Formula  Space group  Case  Theory  Remark  Result
OH-terminated a-InGaZnO4, reconstructed, then dosed with HCl at 5.2 nm⁻²  -  recoil ejection of H2O from the surface, non-covalently held H2O, kicked as one body along the outward surface normal, O depth 1.08 Å from the topmost atom, 1.16 nm² cell, 0 K  r2SCAN molecular dynamics  not checked against measurements; may be off, as the trajectory didn't conserve energy well; a learned potential made the glass; the threshold for a recoil of one of its atoms alone could be quite different  energy threshold for recoil-induced ejection (E_thr) 1.12 eV; minimum recoil energy for ejection over the removal energy at frozen geometry 0.94
amorphous multicomponent oxide with In, Ga and Zn cations in a mole ratio of 2:1:2  -  O vacancy holding one H (charge 0; as H on metal; the missing O was bonded to 2 Ga and 1 Zn; nearest metals Ga at 1.7 Å, Zn at 1.9 Å, Ga at 2.3 Å, Zn at 3.0 Å and In at 3.4 Å)  r2SCAN  not checked against measurements; a learned potential made the glass; it may ionize in a larger cell; this form is never the stable one in HSE06  standard deviation of the full EPR spectrum due to In, Ga and H hyperfine splittings 121.8 mT; rms width of the whole ESR spectrum from In, Ga and H hyperfine coupling with the dominant nucleus omitted 36.2 mT; unpaired-spin participation ratio relative to the cell size (about 160 atoms) 0.033
Al2SbAs  P-4m2  interstitial F, an ordered alloy, with the pure elements as reservoirs  HSE06  a lower state may be missing; not checked against measurements  formation energy for E_F in the middle of the band gap -3.11 eV; preferred defect charge q with the electron chemical potential at mid-gap -1 e; energy of formation for net charge +1 with the electron chemical potential at the VBM -2.87 eV; energy of formation for net charge -1 with the electron chemical potential at the VBM -2.44 eV
bixbyite In2O3  Ia-3  C on O's site next to Ga on In's site, in its lowest form at each charge  HSE06  not checked against measurements  triple donor level (2+/3+) above E_v 2.25 eV; ∂(ε(+3/+2) − E_VBM)/∂P -23 meV/GPa; ∂(E_CBM − ε(+3/+2))/∂P 60 meV/GPa
Ni segregated to the coincidence interface between Ru(0001) and O-terminated alpha-quartz SiO2(0001)  -  site of lowest segregation energy, one solute atom per 0.82 nm², near-coincidence match of 13:4 surface cells, in-plane rotation 13.9°, misfit accommodated by straining SiO2 -0.9% and -0.9%  r2SCAN  an idealized interface, with no sites tried inside the SiO2  minimum Ni-O distance from the solute 1.91 Å; minimum Ni-Ru distance from the solute 2.44 Å; Bader charge of solute Ni 0.97 e; Hirshfeld magnetic moment of the nickel solute 1.09 Bohr magnetons; Ni solute Voronoi volume 11.5 Å³
hydroxylated (001) face of anatase-phase TiO2 bearing 4.7 terminal OH groups per square nanometer  -  surface O atom (bonded to Ti, and to Ti of the adsorbate; accepting an H bond from O; 0.1 Å above the adsorbate-free surface's top heavy atom) beside the adsorbed product of the step O-H* + Ti(NEt2)4 → O-Ti(NEt2)3* + HNEt2, at a coverage of 0.78/nm²  PBEsol ΔSCF on r2SCAN+rVV10 geometries  its lab check passed, but had no case like this; the real surface's full reconstruction is left out; the product may have lower forms  O 1s binding energy (referenced to the vacuum level of the adsorbate-free surface, calibrated to one measured line) 535.61 eV; O 1s core-level shift with respect to the substrate line -0.08 eV
an adlayer of atomic F on Al/Cu-terminated θ-CuAl2(101)  -  1.41 nm² cell  r2SCAN+rVV10//rev-vdW-DF2  not checked against measurements; the surface itself rearranges; at best metastable in rev-vdW-DF2; may be far too high, as forms that rebuild the surface were set aside  mean energy of formation per adsorbate from F2(g) at 12.8 per nm² -4.48 eV
3C-SiC  -  Si_i defect, 3C polytype, charge +3, spin 1/2, about C3v symmetry, nucleus: Si with 4 C at 1.81 to 2.00 Å and 1 Si at 2.38 Å, 2.38 Å from the atom with the most spin, mean of 3 alike  HSE06  the cell is far too small for this state; the isotropic part lacks core polarization  ²⁹Si HFC A_xx (principal value of smallest magnitude) -0.87 MHz; intermediate-magnitude principal value of the ²⁹Si hyperfine tensor -0.99 MHz; largest-magnitude principal component of A(²⁹Si) -2.18 MHz